DFT results

crystal & space group & functional & result \\
\hline
CuTa2(P2O7)3 & P21/c & r²SCAN & electron DOS mass m_de 5.7 m0; CB effective density of states at room temperature 3.5e+20 cm^-3; energy offset of the next same-spin conduction band 0.00 eV; spin splitting between the conduction band edges 1.05 eV; DOS effective mass m*_DOS (holes) 18 m0; VB effective density of states at room temperature 2e+21 cm^-3 \\
MoN₂F₄ & P-1, no. 2 & r2SCAN+U+rVV10 & electron DOS mass m_de 28 m0; CB effective density of states at room temperature 3.7e+21 cm^-3; energy offset of the next same-spin conduction band 0.00 eV; DOS effective mass m*_DOS (holes) 22 m0; VB effective density of states at room temperature 2.6e+21 cm^-3; ΔE to next VB (same spin) 0.00 eV \\